Calculated properties

The (110) surface of Al2CS [I-42d] was studied in DFT (r2SCAN), where its surface energy σ equals 1.63 J/m2.
hexagonal Zr4Al5C7 [P63/mmc] was studied in r2SCAN+rVV10, where its net spin moment equals 0.00 μ_B/atom.
Within hybrid DFT (HSE06), tetragonal Na2ZnSnO4 [I-4] is found to have a calculated E_g (direct) of 3.20 eV.
triclinic Sr2Ca2Bi3PaO12 [P1] was studied in hybrid DFT (HSE06), where its net spin moment equals 0.00 μ_B/atom.